Simulation summary

When a Li-for-Au substitution in SnAu$_{4}$Sr (F-43m) (1/16 substitution) is calculated with r2SCAN, the calculated highest occupied to lowest unoccupied eigenvalue gap is 0.000 eV. When a Cd-for-Ga substitution (next to 4 As) in ordered GaAs$_{0.8}$Sb$_{0.2}$ (I-4) (1/20 substitution) is calculated with LDA, the calculated highest occupied to lowest unoccupied eigenvalue gap is 0.000 eV. When a neutral interstitial H atom in Sn$_{3}$Sr$_{5}$ (Fmmm) (32 atoms per supercell) is calculated with HSE06, the calculated highest occupied to lowest unoccupied eigenvalue gap is 0.000 eV. When Ag$_{3}$Ca$_{3}$As$_{2}$Sb (P31m) is calculated with HSE06, the calculated highest occupied to lowest unoccupied eigenvalue gap is 0.051 eV.